PBEsol ΔSCF on r²SCAN+rVV10 geometries run on non-crystalline InGaZnO4 carrying 6.9 OH per nm² of surface, Sn atom (in C4H13N2OSn; bonded to O and 2 N, and to 3 O of the surface) of the adsorbed product of the step O-Sn(NMe2)3* + H2O → O-Sn(NMe2)2(OH)* + HNMe2 (earlier: Sn(NMe2)4 binds at O-H and loses NMe2 as HNMe2), coverage 0.86 per nm² (remark: not checked against measurements; one small patch, and a learned potential made the glass; the surface is metastable, as it has a lower form; the product may have lower forms) finished: ΔEB(Sn 3d5/2) relative to Sn bonded to 4 N in gas-phase TDMASn = -0.74 eV
r²SCAN ΔSCF on r²SCAN+rVV10 geometries run on hydroxylated rutile SnO2(110), with 4.7 terminal OH and 4.7 bridging OH per nm², surface Sn atom (bonded to 5 O, and to N of the adsorbate; 1.9 Å below the adsorbate-free surface's top heavy atom) beside the adsorbed product of the step OH* + N2H4 → NHNH2* + H2O, coverage 0.78 per nm² (remark: its lab check passed, but had no case like this; the product may have lower forms) finished: Sn 3d5/2 relative binding energy (substrate line set to zero) = -0.04 eV, Sn 3d5/2 initial-state shift vs. the substrate line = -0.13 eV, relaxation contribution to the Sn 3d5/2 chemical shift with respect to the substrate peak = 0.09 eV
r²SCAN ΔSCF on r²SCAN+rVV10 geometries run on OH/H-terminated Si(100)-(2×1) (one of each per dimer, all OH on the same side of the dimer row), Sn atom (in C6H18N3Sn; bonded to 3 N, and to O of the surface) of the adsorbed product of the step O-H* + Sn(NMe2)4 → O-Sn(NMe2)3* + HNMe2, coverage 0.85 per nm² (remark: not checked against measurements; the surface is metastable, as it has a lower form; the product may have lower forms; less sure, as electrons probably drifted into a level that the hole pulls down) finished: ΔEB(Sn 3d5/2) relative to Sn bonded to 4 N in gas-phase TDMASn = -0.06 eV, final-state (screening) part of the Sn 3d5/2 shift (relative to Sn bonded to 4 N in gaseous Sn(NMe2)4) = -1.07 eV